Simulation summary

PBEsol run on Sc₆As₂PSe₃ in No. 12 finished: longitudinal speed of sound in a polycrystal = 5.976 km/s, transverse speed of sound in a polycrystal = 3.496 km/s, elastic Debye temperature = 429.8 K
HSE06 run on SnS in Cmc21, -3% biaxial strain in the (001) plane finished: theoretical band gap = 1.4 eV [measured: unstrained SnS (α, herzenbergite): band gap = 1.1 eV (bulk)]
r2SCAN run on Na₅CsH₄F₂ in No. 65 finished: electron effective mass = 1.80 m_e
rVV10 run on TiSn₂S₂Se₄ in No. 164 finished: volume = 25 Å³/atom